ordered MgAs0.5P1.5 (#5); SCAN+rVV10; theoretical energy band gap: 1.43 eV
AuCd-type PtMo, +1% [001] uniaxial strain; AM05 (remark: without LO-TO splitting); highest optical phonon frequency at Γ: 223 cm^-1
B3P2N (#156); r2SCAN meta-GGA; formation energy from the elements: -0.34 eV/atom
CuAgMnSnSe4 (I-4); PBEsol+SOC; theoretical energy band gap: 0.00 eV
NiLa2O2 (#139); DFT (PBEsol) (remark: doubtful: the cell is unstable against strain in DFT); second-order elastic constant C11: 179.7 GPa; second-order elastic constant C12: 73.90 GPa; second-order elastic constant C13: 133.3 GPa; second-order elastic constant C33: -58.26 GPa; second-order elastic constant C44: 32.48 GPa
Zn2Ag2LaBa (#164); HSE06 hybrid DFT; DOS near EF (about ±0.2 eV): 0.567 states/eV per atom; polycrystalline shear modulus in the Voigt-Reuss-Hill approximation: 7.43 GPa; VRH Young's modulus: 20.90 GPa; second-order elastic constant C11: 53.26 GPa; second-order elastic constant C12: 39.47 GPa; second-order elastic constant C13: 32.35 GPa
MnRuNiAl (F-43m); PET-OMat-S (machine-learned potential); formation energy from the elements: -0.37 eV/atom
Y10PN (#10); r2SCAN meta-GGA; bulk modulus K: 47 GPa
ordered NbTe0.25S1.75 (#156); rVV10; DOS near EF (about ±0.4 eV): 0.573 states/eV per atom; polycrystalline shear modulus in the Voigt-Reuss-Hill approximation: 26.63 GPa; VRH Young's modulus: 65.70 GPa; highest Γ-point phonon frequency of the simulation cell: 360.5 cm^-1; enthalpy of mixing ΔH_mix from the P-3m1 end members NbTe2 and NbS2: 6.712 meV atom⁻¹; VRH Poisson's ratio: 0.233
RuAl2 (Fddd), +1.5% uniaxial strain along [010], other dimensions held; evGW0@r2SCAN; theoretical Eg^dir: 1.525 eV
CuAg2Pt3 (#164), -2% [11-20] uniaxial strain; r2SCAN+SOC; DOS near EF (about ±0.2 eV): 0.404 states/eV per atom
Hf3N (#182); r2SCAN meta-GGA; DOS near EF (about ±0.2 eV): 0.330 states/eV per atom